First-principles data

Calculations on C2SSbZr4 (No. 187) with SevenNet-0 (machine-learned potential) (remark: without LO-TO splitting) yield a top optical phonon of 403 cm-1.